Computed values

the Ru vacancy on Al-terminated CsCl-type RuAl(111), ideal cut, lowest-energy termination by r2SCAN + transition-state theory with r2SCAN vibrations (remark: this method missed its lab check on pure metals' adatoms; this ideal face wouldn't be stable in equilibrium; uses lower magnetic states in which it wasn't relaxed) → lg D$_{defect}$ (D in cm²/s, 300 °C) -20.3
oxygen vacancy near the a-SiO$_{2}$/a-InGaZnO$_{4}$ interface (model 2), 3.2 Å into the amorphous InGaZnO4 from interface 1, total charge +1, reaction: H in the O vacancy → the vacancy + H on a nearby anion by r²SCAN (remark: one path at one site in one model; not checked against measurements) → forward energy barrier 1.38 eV, energy of the transition state relative to the final state 0.47 eV, total-energy change from initial to final state 0.91 eV
amorphous phase of In-Ga-Zn-O with 2:1:3 cation stoichiometry, Zn atom (bonded to 4 O; 3.29 Å from the defect) at interstitial H (charge -1; as H on metal; nearest metals In at 1.8 Å, In at 2.5 Å, In at 2.9 Å, In at 3.2 Å and Zn at 3.3 Å) by HSE06 on r2SCAN geometries (remark: such values missed their lab check; a learned potential made the glass; usually not the lowest form at this charge) → ⁶⁷Zn NQCC (C_Q) -9.3 MHz
amorphous InGaZnO$_{4}$ (a-InGaZnO$_{4}$), Zn atom (bonded to 4 O at 1.93 to 2.06 Å), defect-free, quenched sample 1 by r²SCAN (remark: such values missed their lab check; a learned potential made the glass) → ⁶⁷Zn NQCC (C_Q) -20.4 MHz, electric-field-gradient (EFG) asymmetry η 0.23
gas-phase ion-pair formation e⁻ + PH2(SMe) → PH(SMe)⁺ + H⁻ + e⁻ by r2SCAN-D4//ωB97X-D3(BJ) (remark: not checked against measurements) → thermodynamic energy threshold E$_{thr}$ at 0 K 10.04 eV
amorphous phase of In-Ga-Zn-O with 2:2:1 cation stoichiometry, O atom (bonded to 1 In, 1 Ga and 1 Zn; to 2 In, 1 Ga and 1 Zn without the defect; 3.72 Å from the defect) at interstitial H (charge -1; as a hydroxyl; nearest metals Zn at 2.5 Å, Ga at 2.5 Å, In at 2.7 Å, Ga at 2.8 Å and Ga at 2.8 Å) by r²SCAN (remark: such values missed their lab check; a learned potential made the glass; metals trap two of the electrons, and in HSE06 such forms are almost never as stable as charge +1) → ¹⁷O NMR quadrupolar coupling parameter C_Q 5.22 MHz, electric-field-gradient (EFG) asymmetry η 0.24
free-standing (100) slab of polar orthorhombic (Pca21) ZrO$_{2}$ with 6 cation layers, polar axis c, with 1 HCl taken up on each face per 26 Å² cell by r2SCAN+rVV10 (remark: not checked against measurements; sensitive to the arrangement of H; the k-mesh can miss a band edge) → ionisation energy (mean of both faces) 7.82 eV, depth of the conduction band minimum below the vacuum level, averaged over both faces 3.94 eV, calculated bandgap energy (counting any surface states) 3.88 eV
aqueous acid attack by H$_{3}$O⁺ on cluster-modeled GaAs (Ga(OH)$_{2}$(H$_{2}$O)-AsH$_{2}$) with hydrolytic Ga-As bond rupture, 6 further explicit waters, etchant at 1 mol/L, hydrolysis by LC-ωPBE-D3(BJ)/SMD//B3LYP-D4 (remark: this method missed its lab check; the metal has fewer neighbors than in many solids, so may react far more easily than its film; the metal may hold too few waters; ωB97M-V's barriers on metals are below measured ones) → ΔG‡(25 °C, largest rise from reactants or any earlier minimum) 67.3 kJ/mol, per-bond log10 TST rate (rate in s⁻¹) for 1 M etchant at T = 25 °C 1.0
gaseous CH3CHP(O)(OH)2 by ωB97M-V//ωB97X-D3(BJ) (remark: not checked against measurements) → EA_ad 1.56 eV
the gas-phase dissociation HfCl3(O2CH)⁻ → HfCl2(O2CH) + Cl⁻ by ωB97M-V//ωB97X-D3(BJ) (remark: not checked against measurements) → reaction energy for dissociation at 0 K 2.62 eV
α-cristobalite SiO$_{2}$(101) slab terminated with F at an areal density of 4.9 nm⁻², etch step (*O)3SiF + HF(g) → (*O)2SiF2 + *OH (HF breaking the Si-O back bond), 1.63 nm² cell by HSE06-D3(BJ)//r2SCAN+rVV10 (remark: not checked against measurements) → reactant adsorption energy (negative if bound) -0.16 eV, reaction energy ΔE$_{r}$ (product relative to isolated reactants) 0.19 eV, relative energy of the product at the best site found (separated reactants as zero) -0.25 eV
Ge(110)-H surface, reaction SiHCl3(g) + H* → SiHCl2* + HCl(g) (exchange with a surface group; the two bonds swap partners) at a surface Ge atom, 1.36 nm² cell by r2SCAN+rVV10 → ZPE contribution to the surface reaction barrier E$_{a}$, referenced to the adsorbed reactant -0.07 eV, zero-point correction to E$_{TS}$, with the separated reactants as the zero of energy -0.06 eV, ΔZPE_ads before reaction 0.01 eV, ΔZPE of reaction (separated reactants → separated products) -0.04 eV
gaseous PhEt⁺, doublet, cation of: ethylbenzene by ωB97X-D3(BJ) → integrated spin density on the CH$_{2}$ fragment (Hirshfeld partitioning) 0.10, net Hirshfeld spin on the carbon centre with no bonded hydrogen neighbours 0.29, lowest Hirshfeld spin population among the CH groups 0, maximum Hirshfeld spin population on a single CH group 0.35
alpha-Al$_{2}$O$_{3}$, Rh$_{\mathrm{i}}$, net spin 0 μB at charge +3 and 1 μB at charge +2, in a metastable form at charge +3 by DD-r2SCAN (remark: such values missed their lab check) → lattice relaxation energy in charge state +3, starting from the relaxed structure of charge state +2 1.71 eV, Huang–Rhys factor for lattice relaxation after the charge-state change +2 → +3, evaluated in charge state +3 21, effective phonon energy at charge +3, +3/+2 configuration coordinate 75 meV, lattice relaxation energy in charge state +2, starting from the relaxed structure of charge state +3 1.81 eV, Huang–Rhys factor for lattice relaxation after the charge-state change +3 → +2, evaluated in charge state +2 23, effective phonon energy at charge +2, +3/+2 configuration coordinate 72 meV
reaction MoO(Cp)* → Mo(Cp)* + O* on Mo(321) by harmonic transition-state theory on RPBE//rev-vdW-DF2 → base-10 logarithm of the forward reaction rate constant in s⁻¹ at 200 °C 7.2, base-10 logarithm of the forward reaction rate constant in s⁻¹ at 300 °C 8.2, base-10 logarithm of the forward reaction rate constant in s⁻¹ at 400 °C 8.9, log10 of the reverse rate coefficient in s⁻¹ per surface site at 300 °C, for unit coverages of the reacting species 9.7
H interstitial near the o-Hf$_{0.5}$Zr$_{0.5}$O$_{2}$(100)/a-SiO$_{2}$ interface, 2.7 Å into the amorphous SiO2 from interface 2, bonded to 1 O at charge +1, bonded to 1 Si + 1 Zr at charge -1, Fermi level at the VBM of orthorhombic Hf0.5Zr0.5O2, against H2 molecules by HSE06 (remark: one site in one model; its depth differs with its charge; not checked against measurements) → formation energy, charge state -1 4.61 eV
H$_{3}$O⁺-assisted cleavage of the Ge–O bond by HF in water for the GeH$_{2}$(SiH$_{3}$)-OH cluster model of SiGe, 3 further explicit waters, etchant at 1 mol/L, its parts already together, associative path by ωB97M-V/C-PCM//B3LYP-D4 (remark: this method missed its lab check) → Gibbs free energy of the reactant complex relative to the separated reactants at 25 °C 18.3 kJ/mol, Gibbs free energy of the intermediate (adduct) relative to the separated reactants at 25 °C 5.6 kJ/mol, free energy of the product complex with respect to the isolated reactants at 25 °C 3.9 kJ/mol
an extra Al atom in amorphous SiOₓ with x = 1.5, charge +3, Fermi level at mid-gap, mean over cells' lowest sites by DD-PBE0 on r2SCAN geometries (remark: not checked against measurements; the glass is a bond-switching model) → solution energy referenced to the isolated Al atom 2.10 eV
Si(100)-(2×1):Br with one Br on each dimer atom, etch step (*Si)SiBr3 + *Si-Br → *Si-*Si + SiBr4(g), where the two that stay were already bonded before the step (SiBr4 leaving, with a neighbour's Br; once the site has reacted with 2 HBr), 1.18 nm² cell by r2SCAN+rVV10 (remark: this method missed its lab check on barriers; includes the strain of a crowded layer) → ΔE‡ 0.65 eV, backward barrier from the adsorbed product state 0.67 eV, maximum energy climb along the path through desorption, from any state to a later one 0.65 eV
the gas-phase dissociation PhPO3H2⁺ → C6H6O2P (SMILES O=[P](O)c1ccccc1) + OH⁺, parent molecule: phenylphosphonic acid by ωB97M-V//ωB97X-D3(BJ) (remark: not checked against measurements) → reaction energy for dissociation at 0 K 8.84 eV
homogeneous gas-phase protolytic reaction between SiH$_{2}$Cl$_{2}$ and HCOOH producing SiH$_{2}$ClOCHO and HCl by r2SCAN-D4//ωB97X-D3(BJ) (remark: the same calculation in ωB97M-V missed its lab check on activation energies) → Δ‡H at 298 K (singlet PES, referenced to separated reactants) 53.7 kJ/mol
the reaction CH2CHCHN(CH2)CH2* → CH2NCH2* + CH2CHCH* on Si-terminated NiSi2(111) by r2SCAN+rVV10//rev-vdW-DF2 (remark: not checked against measurements) → reaction energy at infinite separation of the adsorbed species -0.12 eV
Y_Hf–V_O complex at the head-to-tail 90° (011) domain wall in orthorhombic Pca21 HfO$_{2}$, a twin that exchanges b and c, by the operation (a,c,b), charge +1, defect at (0.5, 0, 0.5) and (0.25, -0.25, 0.75) of the non-polar parent's cell, 3-fold O site, one defect per 74 Å² of wall by r2SCAN+rVV10 (remark: not checked against measurements; the periodic cell distorts the wall's potential step; uncorrected for its images' field, which can attract the wall) → defect energy offset between the two domains, magnitude 0.099 eV
amorphous phase of In-Ga-Zn-O with 1:1:4 cation stoichiometry, 13 O atoms (those within 4 Å of the defect) at interstitial H (charge -1; as H on metal; nearest metals Ga at 1.6 Å, Zn at 2.6 Å, Zn at 2.9 Å, Zn at 3.0 Å and Zn at 3.0 Å) by r²SCAN (remark: not checked against measurements; a learned potential made the glass; usually not the lowest form at this charge; without the cell's charged background, about 0.2 eV higher per unit of positive charge) → average defect-induced change in the initial-state O 1s binding energy of the same atoms -0.05 eV